## CsRbHfF6 [P3m1], +3% uniaxial strain along [11-20], other dimensions held
DFT-PBE results
strain energy per atom: 1.779 meV/atom
axial stress under uniaxial loading (tensile positive): 0.892 GPa

## C2 Si1 Ta1 [No. 156], +1.2% equibiaxial strain in (0001)
PET-OMat-S (machine-learned potential) results
strain energy per atom: 3.752 meV/atom
mean in-plane stress σ_∥ (positive = tensile): 3.934 GPa

## ThCr2Si2-type LaCo2P2 [I4/mmm], +1% biaxial strain in the (110) plane
SevenNet-l3i5 (machine-learned potential) results
strain energy per atom: 1.671 meV/atom
mean in-plane stress σ_∥ (positive = tensile): 1.661 GPa

## ordered ZnS0.5Se0.5 [No. 115], +2.4% equibiaxial strain in (110)
PBEsol+U results
strain energy per atom: 5.674 meV/atom
mean in-plane stress σ_∥ (positive = tensile): 1.980 GPa

## Ge1 O6 Si2 [No. 5], +0.75% equibiaxial strain in (001)
DFT-PBE results
strain energy per atom: 0.154 meV/atom
mean in-plane stress σ_∥ (positive = tensile): 0.582 GPa

## wurtzite GaAs [P63mc], +0.75% biaxial strain in the (0001) plane
PET-OMAD-S (machine-learned potential) results
strain energy per atom: 1.216 meV/atom
mean in-plane stress σ_∥ (positive = tensile): 1.126 GPa

## rutile TiO2 [No. 136], -0.5% equibiaxial strain in (001)
DFT-PBEsol results
strain energy per atom: 0.635 meV/atom
mean in-plane stress σ_∥ (positive = tensile): -1.843 GPa

## Zn8S7Te [P3m1], -1.2% uniaxial strain along [11-20]
Stillinger-Weber (force field) results
strain energy per atom: 1.001 meV/atom
axial stress under uniaxial loading (tensile positive): -1.208 GPa